r²SCAN gives Ti3BC [Cmcm] a formation energy of -0.73 eV atom⁻¹. r²SCAN predicts that Zr4PtSi4 [P21/c] has a formation energy of -0.90 eV atom⁻¹. r²SCAN+rVV10 gives Sn3TiO5 [P2_1/c] a formation energy of -2.05 eV atom⁻¹. r²SCAN+U+rVV10 gives Pb2TiO3 [I4mm] a formation energy of -2.11 eV atom⁻¹. r²SCAN predicts that InMo2Ti [I4/mmm] has a formation energy of -0.13 eV atom⁻¹. r²SCAN predicts that Mn2Na3P3 [P2_1] has a formation energy of -0.63 eV atom⁻¹. r²SCAN+U gives Cd3Fe9O16 [Cc] a formation energy of -1.59 eV atom⁻¹. r²SCAN gives ScCuSrF6 [P-62m] a formation energy of -3.45 eV atom⁻¹. r²SCAN predicts that Sc2Mg2O5 [Cm] has a formation energy of -3.40 eV atom⁻¹. r²SCAN+rVV10 gives InAsSe3 [Pnma] a formation energy of -0.38 eV atom⁻¹. HSE gives FeMnF6 [C2/c] a formation energy of -2.70 eV atom⁻¹. r²SCAN+U+rVV10 gives Ti2GeO5 [P21/c] a formation energy of -2.81 eV atom⁻¹. r²SCAN gives LiFe6Ge4 [R-3m] a formation energy of -0.11 eV atom⁻¹. r²SCAN+rVV10 predicts that NbCO4 [P2_1/c] has a formation energy of -2.14 eV atom⁻¹. r²SCAN predicts that Ag11Mg11Fe3AlO3F39 [R3] has a formation energy of -2.73 eV atom⁻¹. r²SCAN+rVV10 gives InPd3As3 [Pca2_1] a formation energy of -0.36 eV atom⁻¹. r²SCAN gives Mg2B5 [P6/m] a formation energy of -0.14 eV atom⁻¹. r²SCAN predicts that W5MnIr6 [Pmm2] has a formation energy of -0.29 eV atom⁻¹. r²SCAN predicts that GaOsTh2 [Fm-3m] has a formation energy of -0.20 eV atom⁻¹. r²SCAN+rVV10 gives WSnSe5 [P1] a formation energy of -0.34 eV atom⁻¹. r²SCAN predicts that VCaO3F [Pmn2_1] (treated as non-magnetic) has a formation energy of -3.14 eV atom⁻¹. r²SCAN+rVV10 gives tetragonal CuMnAs a formation energy of -0.25 eV atom⁻¹. HSE predicts that Mo2CaO4 [I-4m2] has a formation energy of -2.06 eV atom⁻¹. r²SCAN gives InTbSiO5 [P2_1/c] a formation energy of -2.93 eV atom⁻¹.